r²SCAN predicts that tetragonal Ca-V-Rh compound CaVRh₂ [P4/mmm, #123] has an absorption cross section per unit volume of a small sphere in water from 400 to 700 nm of 11 μm²/μm³ and an absorption cross section per unit volume of a small sphere in water from 700 to 1350 nm of 4.0 μm²/μm³.

r²SCAN predicts that orthorhombic Cu-Au-In compound Cu₂Au₃In [Cmmm, #65] has an absorption cross section per unit volume of a small sphere in water from 400 to 700 nm of 24 μm²/μm³ and an absorption cross section per unit volume of a small sphere in water from 700 to 1350 nm of 1.5 μm²/μm³.

r²SCAN gives tetragonal Ta-Co-Ru compound TaCo₂Ru [P4/mmm, #123] an absorption cross section per unit volume of a small sphere in water from 400 to 700 nm of 8.8 μm²/μm³ and an absorption cross section per unit volume of a small sphere in water from 700 to 1350 nm of 4.0 μm²/μm³.

r²SCAN gives tetragonal magnesium rhodium silicide (Mg₂RhSi₂) [P4/mbm, #127] an absorption cross section per unit volume of a small sphere in water from 400 to 700 nm of 12 μm²/μm³ and an absorption cross section per unit volume of a small sphere in water from 700 to 1350 nm of 4.6 μm²/μm³.

r²SCAN gives TiRu3Ga2 [P4/mmm] an absorption cross section per unit volume of a small sphere in water from 400 to 700 nm of 7.9 μm²/μm³ and an absorption cross section per unit volume of a small sphere in water from 700 to 1350 nm of 8.3 μm²/μm³.

r²SCAN predicts that tetragonal ordered Ga₀.₇₅Al₀.₂₅ [I4/mmm, #139] has an absorption cross section per unit volume of a small sphere in water from 400 to 700 nm of 1.6 μm²/μm³ and an absorption cross section per unit volume of a small sphere in water from 700 to 1350 nm of 0.54 μm²/μm³.

r²SCAN gives monoclinic Ni-Cu-Zn compound Ni₄Cu₂Zn₃ [C2/m, #12] an absorption cross section per unit volume of a small sphere in water from 400 to 700 nm of 19 μm²/μm³ and an absorption cross section per unit volume of a small sphere in water from 700 to 1350 nm of 5.1 μm²/μm³.

r²SCAN predicts that orthorhombic Sr-Ag-Zn compound SrAg₂Zn [Cmcm, #63] has an absorption cross section per unit volume of a small sphere in water from 400 to 700 nm of 26 μm²/μm³ and an absorption cross section per unit volume of a small sphere in water from 700 to 1350 nm of 4.1 μm²/μm³.

r2SCAN+rVV10 gives monoclinic Ca-Y-Hf-Bi compound Ca₂YHfBi₄ [P2/m, #10] an absorption cross section per unit volume of a small sphere in water from 400 to 700 nm of 16 μm²/μm³ and an absorption cross section per unit volume of a small sphere in water from 700 to 1350 nm of 6.6 μm²/μm³.

r²SCAN predicts that tetragonal Y₂Pt₃GeSi₄ [P-4m2, #115] has an absorption cross section per unit volume of a small sphere in water from 400 to 700 nm of 14 μm²/μm³ and an absorption cross section per unit volume of a small sphere in water from 700 to 1350 nm of 5.9 μm²/μm³.

r2SCAN+rVV10 predicts that HgMnSe2 [R-3m] has an absorption cross section per unit volume of a small sphere in water from 400 to 700 nm of 16 μm²/μm³ and an absorption cross section per unit volume of a small sphere in water from 700 to 1350 nm of 5.6 μm²/μm³.

r²SCAN predicts that rhombohedral LaB₂C [R-3m, #166] has an absorption cross section per unit volume of a small sphere in water from 400 to 700 nm of 16 μm²/μm³ and an absorption cross section per unit volume of a small sphere in water from 700 to 1350 nm of 8.3 μm²/μm³.

r²SCAN gives hexagonal ordered Ti₂Ge₀.₅Si₀.₅C [P-6m2, #187] an absorption cross section per unit volume of a small sphere in water from 400 to 700 nm of 12 μm²/μm³ and an absorption cross section per unit volume of a small sphere in water from 700 to 1350 nm of 6.4 μm²/μm³.

r²SCAN predicts that orthorhombic Hf-Ni-Rh-Ir compound HfNiRhIr [Pmmm, #47] has an absorption cross section per unit volume of a small sphere in water from 400 to 700 nm of 8.8 μm²/μm³ and an absorption cross section per unit volume of a small sphere in water from 700 to 1350 nm of 5.1 μm²/μm³.

r²SCAN gives tetragonal rhodium palladium antimonide (RhPdSb) [P4/nmm, #129] an absorption cross section per unit volume of a small sphere in water from 400 to 700 nm of 16 μm²/μm³ and an absorption cross section per unit volume of a small sphere in water from 700 to 1350 nm of 2.7 μm²/μm³.

r²SCAN gives tetragonal Ba-Sr-Ca-Pd compound Ba₂SrCaPd [P4/mmm, #123] an absorption cross section per unit volume of a small sphere in water from 400 to 700 nm of 43 μm²/μm³ and an absorption cross section per unit volume of a small sphere in water from 700 to 1350 nm of 8.6 μm²/μm³.